[HSE06 with spin-orbit coupling] hexagonal GaTe (P63/mmc): density-of-states mass of the n side's electrons = 0.59 mₑ, computed excess of its least direct gap over that gap = 0.62 eV
[HSE06 with spin-orbit coupling] orthorhombic LiInGeO4 (Pnma): density-of-states mass of the n side's electrons = 0.36 mₑ, computed excess of its least direct gap over that gap = 0.00 eV
[HSE06 with spin-orbit coupling] rhombohedral Bi2Sb2Te3Se3 (R3m): density-of-states mass of the n side's electrons = 0.30 mₑ, computed excess of its least direct gap over that gap = 0.00 eV
[HSE06 with spin-orbit coupling] CuIn2Se3I (Cm): density-of-states mass of the n side's electrons = 0.21 mₑ, computed excess of its least direct gap over that gap = 0.00 eV
[HSE06 with spin-orbit coupling] wurtzite-derived Mg2SbN3: density-of-states mass of the n side's electrons = 0.27 mₑ, computed excess of its least direct gap over that gap = 0.00 eV
[HSE06 with spin-orbit coupling] wurtzite LiBr: density-of-states mass of the n side's electrons = 0.43 mₑ, computed excess of its least direct gap over that gap = 0.00 eV
[HSE06 with spin-orbit coupling] tetragonal BaSe3 (P-421m): density-of-states mass of the n side's electrons = 0.88 mₑ, computed excess of its least direct gap over that gap = 0.08 eV
[HSE06 with spin-orbit coupling] rhombohedral InGeCl3 (R3c): density-of-states mass of the n side's electrons = 3.89 mₑ, computed excess of its least direct gap over that gap = 0.05 eV